tetragonal Ta$_5$Ga$_3$ (No. 140) | r2SCAN | reflectance (450 nm) 51 % | reflectance (550 nm) 49 % | reflectance (633 nm) 52 % | reflectance (650 nm) 52 %
hexagonal IrZn (No. 187) | r2SCAN | reflectance (450 nm) 56 % | reflectance (550 nm) 60 % | reflectance (633 nm) 52 % | reflectance (650 nm) 50 %
monoclinic YP$_2$ (No. 14) | r2SCAN | reflectance (450 nm) 42 % | reflectance (550 nm) 41 % | reflectance (633 nm) 43 % | reflectance (650 nm) 43 %
rhombohedral Ag$_2$GaBi (No. 166) | r2SCAN | reflectance (450 nm) 57 % | reflectance (550 nm) 67 % | reflectance (633 nm) 71 % | reflectance (650 nm) 73 %
tetragonal LaRh$_2$P$_2$ (No. 129) | r2SCAN | reflectance (450 nm) 42 % | reflectance (550 nm) 43 % | reflectance (633 nm) 51 % | reflectance (650 nm) 51 %
orthorhombic V$_2$Rh$_3$Pd (No. 65) | r2SCAN | reflectance (450 nm) 69 % | reflectance (550 nm) 69 % | reflectance (633 nm) 71 % | reflectance (650 nm) 71 %
RhAg2Au8 (C2/m) | r2SCAN | reflectance (450 nm) 55 % | reflectance (550 nm) 65 % | reflectance (633 nm) 72 % | reflectance (650 nm) 73 %
tetragonal TiTa$_2$Au (No. 99) | r2SCAN | reflectance (450 nm) 48 % | reflectance (550 nm) 53 % | reflectance (633 nm) 55 % | reflectance (650 nm) 56 %